{"formula": "bare (100) face of TiN", "case": "reaction [C2H3O2]* + Mo(CO)6 → [C2H3O2]Mo(CO)5* + CO at a full inhibitor layer of acetic acid (bound by AcOH → C2H3O2* + ½ H2; 5.6 per nm²), 1.78 nm² cell, gas at 10 Pa", "xc": "transition-state theory on r2SCAN+rVV10", "remark": "not checked against measurements; other bonds change too; with estimated vibrations", "Arrhenius activation energy of the reaction from the adsorbed state at 250 °C [eV]": 2.25, "log10 of the pre-exponential factor for the reaction from the adsorbed state in s⁻¹ at 250 °C": 10.6, "log10 of the surface reaction rate constant relative to the adsorbed state, k in s⁻¹, T = 250 °C": -11.0, "log10(k_−1/s⁻¹) for the reverse step at 250 °C": 5.8, "log10 γ (γ = reaction probability per collision) at 250 °C": -23.7}
{"formula": "(101) face of α-cristobalite (SiO2) bearing 4.9 OCH3 groups per square nanometer", "case": "reaction RuO4 → RuO4* (with its Ru=O added across a bond of the surface's Si, which opens), 1.63 nm² cell, gas at 10 Pa", "xc": "transition-state theory on HSE06-D3(BJ)//r2SCAN+rVV10", "remark": "r2SCAN+rVV10 missed its lab check on sticking probabilities; with estimated vibrations", "log10 of the surface reaction rate constant relative to the adsorbed state, k in s⁻¹, T = 250 °C": -9.2}
{"formula": "amorphous MoO3 with 4.1 OH per nm² (a model of molybdenum's native oxide), carrying the product of O-H* + Ru(tmm)(CO)3 → O-Ru(CO)3(tmm·H)*", "case": "reaction Ru(CO)3(tmm·H)* + H2 → Ru(CO)2(tmm·H)(H2)* + CO, 1.46 nm² cell, gas at 10 Pa", "xc": "transition-state theory on rev-vdW-DF2//r2SCAN+rVV10", "remark": "not checked against measurements; one patch of a glass that a learned potential made; the ligand could probably leave far faster unaided; with estimated vibrations", "log10 of the site-normalized net reaction rate in s⁻¹ at 150 °C, with competing channels neglected": -11.0, "log10 of the site-normalized net reaction rate in s⁻¹ at 250 °C, with competing channels neglected": -7.7, "log10 of the site-normalized net reaction rate in s⁻¹ at 350 °C, with competing channels neglected": -5.5, "log10 of the site-normalized net reaction rate in s⁻¹ at 450 °C, with competing channels neglected": -3.9}
{"formula": "aminated m-HfO2(001) (3.8 μ-NH2 and 3.8 μ-OH per nm²)", "case": "tetrakis(dimethylamido)hafnium adsorbed, 1.06 nm² cell", "xc": "r2SCAN+rVV10", "remark": "not checked against measurements; crowded by its periodic images; the slab has a lower form", "molecular adsorption energy, E(surface + molecule) − E(surface) − E(molecule) [eV]": -1.55}
{"formula": "clean Ru(10-10)", "case": "bis(ethylcyclopentadienyl)ruthenium adsorbed, 0.92 nm² cell", "xc": "RPBE//r2SCAN+rVV10", "remark": "not checked against measurements; crowded by its periodic images; its electronic state is in doubt; r2SCAN+rVV10's magnetism here may be an artefact; the adsorbed molecule has a nearly broken bond", "molecular adsorption energy, E(surface + molecule) − E(surface) − E(molecule) [eV]": -0.16}
{"formula": "amorphous Al2O3 with 7.2 OH/nm²", "case": "reaction O-H* + Ru(EtCp)(dmpd) → O-Ru(dmpd)* + EtCpH (Ru(EtCp)(dmpd) = (2,4-dimethylpentadienyl)(ethylcyclopentadienyl)ruthenium), 1.11 nm² cell, gas at 10 Pa", "xc": "transition-state theory on optB88-vdW//r2SCAN+rVV10", "remark": "r2SCAN+rVV10 missed its lab check on sticking probabilities; crowded by its periodic images; one patch of a glass that a learned potential made; the slab has a lower form", "log10 of the site-normalized net reaction rate in s⁻¹ at 150 °C, with competing channels neglected": -11.6, "log10 of the site-normalized net reaction rate in s⁻¹ at 250 °C, with competing channels neglected": -7.4, "log10 of the site-normalized net reaction rate in s⁻¹ at 350 °C, with competing channels neglected": -5.5, "log10 of the site-normalized net reaction rate in s⁻¹ at 450 °C, with competing channels neglected": -4.2}
{"formula": "a-Si3N4 with 4.3 NH2/nm² and 4.3 NH/nm²", "case": "reaction N-H* + Ru(EtCp)2 → N-Ru(EtCp)* + EtCpH (Ru(EtCp)2 = bis(ethylcyclopentadienyl)ruthenium) at a full inhibitor layer of phenol (bound by phenol → C6H5O* + H*; 1.7 per nm²), 1.16 nm² cell", "xc": "rev-vdW-DF2//r2SCAN+rVV10", "remark": "not checked against measurements; its edge-sharing tetrahedra may be unusually reactive; one patch of a glass that a learned potential made; the slab has a lower form", "transition-state energy referenced to the reactants at infinite separation [eV]": 1.74, "activation energy from the adsorbed state [eV]": 2.69, "ΔETS, inhibited minus uninhibited surface, each at its best site [eV]": 0.11, "ΔE_rxn (separated reactants → adsorbed products) [eV]": 0.99, "ΔE_rxn (separated reactants → separated products) [eV]": 1.84}
{"formula": "clean W(110)", "case": "H2 adsorbed on a full inhibitor layer of C6H6 (bound by C6H6 → C6H5* + ½ H2; 2.7 per nm²), 1.48 nm² cell", "xc": "RPBE//r2SCAN+rVV10", "remark": "r2SCAN+rVV10 missed its lab check on layers' densities and losses", "molecular adsorption energy, E(surface + molecule) − E(surface) − E(molecule) [eV]": 0.06}